First-principles data

When P on Si's site in 3C-SiC [F-43m] (in its lowest form at each charge) is calculated with DD-r2SCAN (remark: not checked against measurements), the relaxation volume for q = +1, E_F at the VBM is -2.6 Å³, the trace of the relaxation volume tensor for q = +1, E_F at the CBM is -2.9 Å³, the change in formation energy per unit tensile biaxial strain in the (001) plane for charge state +1 with the Fermi level at the valence band maximum is 52 meV/% and the dE_f/dε (uniaxial stress ∥ [110], tensile ε > 0, q = +1, E_F = E_VBM) is 27 meV/%.

When a N interstitial (N_i) in bixbyite In2O3 [Ia-3] (ground-state structure at each charge state q) is calculated with r2SCAN (remark: not checked against measurements), the relaxation volume for q = +3, E_F at the VBM is 17.5 Å³, the trace of the relaxation volume tensor for q = +3, E_F at the CBM is 33.7 Å³, the (dE_f/dε_∥)_min over orientations, (001) biaxial strain, tension positive, q = +3, E_F = E_VBM is -225 meV/%, the largest (most positive) strain derivative of the formation energy among defect orientations, (001) biaxial tension, charge state +3, Fermi level at the valence band maximum is -139 meV/%, the minimum ∂E_form/∂ε over orientations, uniaxial tension along [110] with lateral relaxation, charge state +3, Fermi level at E_v is -77 meV/% and the max ∂E_form/∂ε for [110] uniaxial stress, tension positive, maximum taken over orientations, charge state q = +3, ε_F = VBM is -39 meV/%.